{"formula": "SmPdGe", "sg": "Cmcm, #63", "xc": "DFT (PBEsol)", "net magnetic moment [μB per atom]": 0.00}
{"formula": "Cr2HgN", "sg": "Pmmn, #59", "xc": "DFT (PBEsol)", "net magnetic moment [μB per atom]": 0.62}
{"formula": "NaCl-type neptunium arsenide", "xc": "PBEsol+SOC", "net magnetic moment [μB per atom]": 1.61}
{"formula": "TlMnF3", "sg": "Pm-3m", "case": "+1% uniaxial strain along [001]", "xc": "AM05", "net magnetic moment [μB per atom]": 0.00}
{"formula": "BaNiBiO6", "sg": "P312, #149", "xc": "DFT (PBEsol)", "net magnetic moment [μB per atom]": 0.11}
{"formula": "SmSb2O4Cl", "sg": "P4/mmm, #123", "xc": "HSE06 hybrid DFT", "net magnetic moment [μB per atom]": 0.62}
{"formula": "Y2FeC2", "sg": "C2/m", "case": "spins ferromagnetic", "xc": "DFT-LDA", "net magnetic moment [μB per atom]": 0.11}
{"formula": "NdBi2O4Cl", "sg": "P4/mmm, #123", "xc": "BEEF-vdW", "net magnetic moment [μB per atom]": 0.37}
{"formula": "FePtNi14", "sg": "Amm2", "xc": "DFT (PBEsol)", "net magnetic moment [μB per atom]": 0.72}
{"formula": "dimanganese nitride", "sg": "Pbcn, #60", "case": "spins ferromagnetic", "xc": "optPBE-vdW", "net magnetic moment [μB per atom]": 1.31}
{"formula": "FeAu4Cu3", "sg": "Pmmm, #47", "xc": "DFT (PBEsol)", "net magnetic moment [μB per atom]": 0.37}
{"formula": "Mn3Pd11", "sg": "C2/m", "xc": "DFT (PBEsol)", "net magnetic moment [μB per atom]": 1.01}
{"formula": "SrNi3O4", "sg": "P4/mmm, #123", "xc": "DFT (PBEsol)", "net magnetic moment [μB per atom]": 0.21}
{"formula": "Fe7Ni9", "sg": "I4/mmm, #139", "xc": "r2SCAN meta-GGA", "remark": "not the ground state; doubtful", "net magnetic moment [μB per atom]": 0.44}
{"formula": "SrCuO2", "sg": "Cmcm", "xc": "HSE06 hybrid DFT", "net magnetic moment [μB per atom]": 0.25}
{"formula": "FeAu7", "sg": "Fm-3m, #225", "xc": "WC", "net magnetic moment [μB per atom]": 0.39}
{"formula": "MnCoNi2", "sg": "Pmmm, #47", "case": "-1.5% biaxial strain in the (001) plane", "xc": "r2SCAN+rVV10", "net magnetic moment [μB per atom]": 0.00}
{"formula": "FeCo2Ga", "sg": "Fm-3m, #225", "measured": "saturation moment per atom 1.3 μB (low temperature compared to Tc, SQUID magnetometry)", "xc": "DFT-LDA", "net magnetic moment [μB per atom]": 1.23}
{"formula": "Sr2CuF6", "sg": "Cmce, #64", "case": "+1% uniaxial strain along [100], other dimensions held", "xc": "DFT (PBEsol)", "net magnetic moment [μB per atom]": 0.11}
{"formula": "BaVMnP2", "sg": "I-4m2, #119", "case": "-2.25% biaxial strain in the (001) plane, other dimensions held", "xc": "HSE06 hybrid DFT", "remark": "doubtful", "net magnetic moment [μB per atom]": 0.40}
{"formula": "FeSnAl", "sg": "I4mm, #107", "xc": "HSE06 hybrid DFT", "net magnetic moment [μB per atom]": 0.39}
{"formula": "Zr2Mo2CrC5", "sg": "R3m", "case": "-1% uniaxial strain along [0001]", "xc": "r2SCAN meta-GGA", "net magnetic moment [μB per atom]": 0.20}
{"formula": "B20-type manganese monogermanide", "case": "+3% uniaxial strain along [001], other dimensions held", "measured": "unstrained MnGe (B20, P213): saturation moment per atom 0.95 μB (in a saturating field, 5 K, approximate; field-induced technical saturation above about 13 T, helimagnet, magnetization curves)", "xc": "DFT (PBEsol)", "net magnetic moment [μB per atom]": 0.97}
{"formula": "RuAg4Cu5", "sg": "P3m1", "xc": "MS-PBEl", "net magnetic moment [μB per atom]": 0.08}
{"formula": "Hf3Ru2Fe", "sg": "P4/mmm", "case": "at 12 GPa", "xc": "SCAN+rVV10", "net magnetic moment [μB per atom]": 0.04}
{"formula": "manganese aluminum", "sg": "Pm-3m, #221", "xc": "r2SCAN-L", "net magnetic moment [μB per atom]": 0.96}
{"formula": "Ti2Cu3", "sg": "P4/nmm, #129", "case": "+3.6% biaxial strain in the (001) plane", "xc": "DFT (PBEsol)", "net magnetic moment [μB per atom]": 0.05}
{"formula": "MgFeF6", "sg": "R-3, #148", "xc": "r2SCAN meta-GGA", "net magnetic moment [μB per atom]": 0.50}
{"formula": "Fe3PtPdNi7", "sg": "Pmmm, #47", "case": "+5.4% shear strain between [010] and [001]", "xc": "BEEF-vdW", "net magnetic moment [μB per atom]": 1.15}
{"formula": "Au3RuF7", "sg": "Imm2, #44", "xc": "TASK", "net magnetic moment [μB per atom]": 0.23}
{"formula": "Ta3TiMn8Ga4", "sg": "Pm-3m, #221", "case": "on the lattice of Ta3TiMn8Al4", "xc": "r2SCAN meta-GGA", "remark": "doubtful: a control may not isolate what it is meant to, or may not be quite as described", "net magnetic moment [μB per atom]": 1.10}
{"formula": "RuInO4", "sg": "P2_1/c, #14", "case": "+3% biaxial strain in the (001) plane", "xc": "HSE06 hybrid DFT", "net magnetic moment [μB per atom]": 0.50}